Q: What does PBEsol give for Fe6CN2 (space group P-31m) (at a pressure of 15 GPa)?
A: The net spin moment is 0.79 Bohr magnetons per atom.

Q: What does LDA give for KScSeTe (space group R3m)?
A: The hole conductivity effective mass (directional harmonic mean) is 0.284 m0.

Task: estimate the r²SCAN+D3(BJ) result for B2Cl3I3 (space group P-6) (at 1 GPa).
Answer: mean atomic volume 31.1 Å³ per atom

Q: What does HSE06 give for Rb2SnPbAsBi (space group P3m1) (P3m1 site ordering, fraction of unlike pairs = 50%)?
A: The energy measured from that of the P3m1 ordering with an unlike-pair fraction of 0% is 2.518 meV per atom.

Task: estimate the OFR2 result for Nb4Se3S5 (space group P3m1).
Answer: N(E) within ~0.4 eV of EF 0.552 states/eV per atom

Task: estimate the r²SCAN+D4 result for AgCu2BiSe4 (space group I-42m).
Answer: mean atomic volume 24.6 Å³ per atom

Q: What does SevenNet-l3i5 (machine-learned potential) give for W8SiC3 (space group R-3m)?
A: The formation enthalpy is 0.23 eV/atom.

Task: estimate the PBEsol result for Ni5Cu (space group P-6m2).
Answer: N(E) within ~0.2 eV of EF 1.695 states/eV per atom, spin polarisation of the electronic states near the Fermi level -77.92 %, highest spin moment of any atom 0.634 μB, magneto-crystalline anisotropy energy per atom (positive values indicate an easy axis) -0.032 meV per atom, MAE per unit volume (positive for easy-axis anisotropy) -0.486 MJ/m³ and orbital magnetic moment of the most magnetic element 0.044 μB

Q: What does r²SCAN+D3(BJ) give for SbAsTe3 (space group C2/m)?
A: The shear modulus (VRH average) is 19.93 GPa, the modulus of elasticity (Hill average) is 49.14 GPa and the isotropic Poisson ratio (VRH) is 0.233.

Task: estimate the vdW-DF-C09 result for CuHg2InS4 (space group Cm) ((100)-plane biaxial strain: -1.2%).
Answer: E_strain 1.892 meV per atom and average in-plane stress (σxx + σyy)/2 (tensile > 0) -1.151 GPa

Q: What does PBEsol give for Cs2SnF6 (space group Fm-3m)?
A: The static dielectric constant is 6.7.

Q: What does r2SCAN give for cubic TlCaF3 (remark: doubtful: two programs disagree under PBEsol)?
A: The mean atomic volume is 17.6 Å³ per atom.

Q: What does rSCAN give for Ag6BiPS6 (space group R3)?
A: The calculated VBM–CBM gap is 1.31 eV.

Q: What does r²SCAN+rVV10 give for Ba4Zr3TiO12 (space group P4/mmm) (at a pressure of 4 GPa) (remark: doubtful)?
A: The hole conductivity effective mass (directional harmonic mean) is 1.440 m0.

Q: What does AM05 give for V3Nb5 (space group P4/mmm) (on the lattice of V3Mo5)?
A: The calculated VBM–CBM gap is 0.00 eV.

Task: estimate the PBEsol result for Zr3Ni4Ge4 (space group Immm) (+4.5% shear strain between [100] and [010]).
Answer: N(E) within ~0.4 eV of EF 0.442 states/eV per atom, E_strain 11.03 meV per atom and shearing stress (τ) 5.326 GPa